DFT results

## Li3Te4V [P-43m]
DFT (PBEsol) results
birefringence (extraordinary less ordinary index): 0.000

## NaLiO2 [P-6m2]
r2SCAN meta-GGA results
remark: doubtful: two programs disagree under PBEsol
birefringence (extraordinary less ordinary index): 0.267

## Ag3SSe3Ta [R3m], -2.25% (0001) biaxial strain, out-of-plane dimension fixed
DFT (PBEsol) results
remark: doubtful: two programs disagree under PBEsol
birefringence (extraordinary less ordinary index): 0.045

## O6Sc2SrZr [P-3m1]
DFT (PBEsol) results
birefringence (extraordinary less ordinary index): 0.068

## BaCaMo2O8 [I-4]
DFT (PBEsol) results
birefringence (extraordinary less ordinary index): 0.000

## CaSnSeO6 [P312]
DFT (PBEsol) results
remark: doubtful: two programs disagree under PBEsol
birefringence (extraordinary less ordinary index): -0.201

## HgMg3Te4 [P-43m]
DFT-LDA results
birefringence (extraordinary less ordinary index): 0.000

## AgAlSe2 [R-3m], lattice fixed to that of AgAlS2
r2SCAN meta-GGA results
remark: doubtful: two programs disagree under PBEsol
birefringence (extraordinary less ordinary index): 0.213

## MgCdO2 [R-3m]
r2SCAN meta-GGA results
remark: doubtful: two programs disagree under PBEsol
birefringence (extraordinary less ordinary index): 0.035

## BrH3Sr2 [P-3m1], lattice fixed to that of Ba2H3Br
r2SCAN meta-GGA results
remark: doubtful: two programs disagree under PBEsol
birefringence (extraordinary less ordinary index): -0.077

## HgZn3Se4 [P-43m], on the lattice of HgZn3S4
DFT (PBEsol) results
birefringence (extraordinary less ordinary index): 0.000
lowest optical phonon at the zone centre (negative if imaginary): -32.04 cm⁻¹

## ZnTe [F-43m]
DFT (PBEsol) results
birefringence (extraordinary less ordinary index): 0.000